{"formula": "monoclinic MgTaIrPt", "sg": "#8", "xc": "r²SCAN", "bulk modulus [GPa]": 157}
{"formula": "KErTe2", "sg": "R-3m", "xc": "r²SCAN+rVV10", "density [g/cm³]": 5.56, "energy above competing phases [meV/atom]": -156}
{"formula": "trigonal Li₂SiTeO₆", "sg": "#163", "xc": "r²SCAN+rVV10", "net magnetic moment [μB per atom]": 0.00}
{"formula": "RbAgS", "sg": "P63/mmc", "xc": "r²SCAN+rVV10, harmonic", "lowest optical phonon at Γ (negative if imaginary) by r2SCAN [cm⁻¹]": 54, "highest phonon at Γ without the LO shift by r2SCAN [cm⁻¹]": 207, "lowest phonon among the waves that double the cell (negative if imaginary) by r2SCAN [cm⁻¹]": 33, "most imaginary phonon (negative, or 0 if there is none) by r2SCAN [cm⁻¹]": 0, "top of the phonon spectrum by r2SCAN [cm⁻¹]": 279, "mean phonon frequency by r2SCAN [cm⁻¹]": 121}
{"formula": "Mn3(BO3)2", "sg": "Pnnm", "xc": "r²SCAN+U", "remark": "the magnetic order is undecided", "net magnetic moment [μB per atom]": 0.00}
{"formula": "orthorhombic BaErCuSe₃", "sg": "#63", "xc": "HSEsol", "remark": "4f levels left out", "calculated band gap [eV]": 1.64}
{"formula": "triclinic NiMn₂Cl₆", "sg": "#2", "xc": "r²SCAN+U", "density [g/cm³]": 3.25, "energy above competing phases [meV/atom]": 45}
{"formula": "ZrMoGe", "sg": "I4/mmm", "xc": "r²SCAN", "calculated band gap [eV]": 0.00}
{"formula": "monoclinic Sr₂ZrCl₈", "sg": "#14", "xc": "r²SCAN+rVV10", "formation energy [eV per atom]": -2.56}
{"formula": "rhombohedral Ag₃Au₅S₄", "sg": "#166", "xc": "PBEsol", "volume [Å³ per atom]": 24.3}
{"formula": "orthorhombic YRhGe₂", "sg": "#71", "xc": "PBE", "density [g/cm³]": 7.31, "energy above competing phases [meV/atom]": -12, "cohesive energy [eV/atom]": 5.19, "states at Fermi level [per eV per atom]": 0.29}
{"formula": "tetragonal bismuth zinc titanate", "sg": "#99", "xc": "an optimally tuned hybrid (PBE-based)", "tuned share of exact exchange at short range [%]": 16.5, "spread of the Wannier function that it's tuned on [Å²]": 1.99}
{"formula": "orthorhombic RbTaSe₃", "sg": "#36", "xc": "r²SCAN+rVV10", "volume [Å³ per atom]": 28.4}
{"formula": "filled skutterudite EuRu₄P₁₂", "xc": "r²SCAN", "largest atomic moment [μB]": 6.65, "magnetisation [T]": 0.30, "size of the spin polarisation at Fermi level [%]": 50, "lead of parallel spins over the best other order [meV per magnetic atom]": 7, "measured": "saturation moment per atom 0.35 μB (filled skutterudite, single crystal, 2 K, near saturation at 0.3 T)"}
{"formula": "NiNb2N2", "sg": "I4/mmm", "xc": "r²SCAN", "density [g/cm³]": 8.30, "energy above competing phases [meV/atom]": 153, "cohesive energy [eV/atom]": 6.33, "states at Fermi level [per eV per atom]": 0.41}
{"formula": "monoclinic Na₇Sb₆S₁₃", "sg": "#12", "xc": "r²SCAN+rVV10", "volume [Å³ per atom]": 22.2}